Within HSE06 on r²SCAN+rVV10 geometries, an SnS-type monolayer of SnSe (at +1% biaxial strain, relaxed from a polar start) (remark: not checked against measurements) is found to have a valence band maximum relative to the vacuum above (at 0.78 of the way from Γ to X) of -4.860 eV and an E_CBM(0.80 Γ→Y) − E_vac (top side) of -3.120 eV.
Within r²SCAN-D4//ωB97X-D3(BJ), the gas-phase dissociative electron attachment e⁻ + OSiMe3 → SiMe3⁻ + O (parent molecule: trimethylsiloxyl radical) (remark: not checked against measurements) is found to have a reaction threshold energy from thermochemistry at 0 K of 4.32 eV.
a 3-atom Ru cluster on bare TiN(100) (lowest form found, unreacted with the surface) was studied in RPBE (remark: the same calculation in r2SCAN+rVV10 missed its lab check), where its per-atom dissociation energy of the supported cluster into isolated adatoms equals 0.70 eV, its reaction energy for cluster(N) → cluster(N−1) + isolated adatom, all adsorbed equals 1.18 eV, its E_form per atom (vs. bulk metal) equals 2.13 eV and its mean adsorption energy per atom relative to free atoms (positive = exothermic) equals 3.85 eV.
Within r²SCAN+rVV10//rev-vdW-DF2, MoI adsorbed on Mo(110) with an O precoverage of 8.0 nm⁻² (lateral cell area: 1.12 nm²) (remark: the same calculation in rev-vdW-DF2 missed its lab check on clean surfaces; the layer rearranges into a higher form than its reference, and a lower one may exist; an adsorbed state may be short-lived) is found to have an adsorption energy relative to that on the clean surface (positive = destabilized) of 1.01 eV.